Within r2SCAN+rVV10, Cl₂ on the hydroxylated (111) surface of cubic bixbyite Y₂O₃, 3.1 bridging OH nm⁻² (not dissociated, surface concentration 0.52E14 cm-2) (remark: partly dissociated, with a bond stretched by over 18%) is found to have a shortest Cl_ads–O_surf bond distance of 1.88 Å, a shortest O-H···Cl hydrogen bond length, from surface H to acceptor Cl of 2.41 Å and a largest Δd(Cl-Cl) on adsorption of 0.417 Å.
ClF₃ adsorbate on hydroxylated hexagonal wurtzite ZnO(101̄0) with surface densities of 3.0 nm⁻² terminal OH, 3.0 nm⁻² bridging OH and 3.0 nm⁻² H₂O (not dissociated, surface concentration 0.75E14 cm-2) was studied in r2SCAN+rVV10 (remark: partly dissociated, with a bond stretched by over 18%; at best metastable, as a reacted form is lower in r2SCAN+rVV10; a bond of the surface opens), where its shortest Cl_ads–O_surf bond distance equals 1.85 Å, its shortest O-H···F hydrogen bond length, from surface H to acceptor F equals 1.96 Å and its largest Cl-F bond length change upon adsorption equals 0.333 Å.
ClF/α-cristobalite SiO₂(101), single-silanol density 4.9 nm⁻² (not dissociated, surface concentration 0.61E14 cm-2) was studied in r2SCAN+rVV10, where its shortest Cl_ads–O_surf bond distance equals 2.25 Å, its shortest O-H···F hydrogen bond length, from surface H to acceptor F equals 1.90 Å and its largest Cl-F bond length change upon adsorption equals 0.067 Å.
Within r2SCAN+rVV10, atomic Cl adsorbed on hydroxylated α-Al2O3(0001), with 5.1 terminal OH and 5.1 bridging OH per nm² (coverage of 0.73 nm⁻²) is found to have a shortest Cl_ads–O_surf bond distance of 2.46 Å and a shortest O-H···Cl hydrogen bond length, from surface H to acceptor Cl of 1.99 Å.